Calculated properties

Crystal, Symmetry, System, Theory, Remark, Result
Ag2Rh4Sc2B, No. 139, -, DFT-r2SCAN, -, formation energy from the elements -0.61 eV/atom
HCdOF, Pmn21, -, DFT-HSE06, -, formation energy from the elements -1.60 eV/atom
PbCuPd2, No. 59, -, r2SCAN-L, doubtful: it includes the strain energy of another functional's geometry, formation energy from the elements -0.14 eV/atom
Ag2S, No. 63, -, DFT-r2SCAN, -, bulk modulus B 35 GPa
MoPt, Pmma, +3% biaxial strain in the (001) plane, PET-MAD-S 1.6 (machine-learned potential), -, cell volume per atom 15.7 Å^3/atom
Cu2Te3, R-3m, -, rVV10, -, DOS near E_F (about ±0.2 eV) 0.608 states/eV per atom
AlGaRh2Fe2Ti2, No. 115, -, BEEF-vdW, -, formation energy from the elements -0.69 eV/atom
Pb2SnCd3As3Sb3, No. 8, -, DFT-r2SCAN, -, formation energy from the elements -0.06 eV/atom
W2TiMoS8, P3m1, -1.6% biaxial strain in the (0001) plane, DFT-HSE06, -, computed band gap 0.00 eV
Cd2SnS2Se, No. 107, -, MACE-MPA-0 (machine-learned potential), -, cell volume per atom 23.3 Å^3/atom
Co2TaY2, No. 71, -3% biaxial strain in the (001) plane, SOGGA, -, DOS near E_F (about ±0.2 eV) 0.929 states/eV per atom; strain energy per atom 26.36 meV per atom; average in-plane stress (σ_xx + σ_yy)/2 (tensile > 0) -7.906 GPa
Al5Co4Mo, No. 123, +2.4% biaxial strain in the (001) plane, DFT-HSE06, -, computed band gap 0.00 eV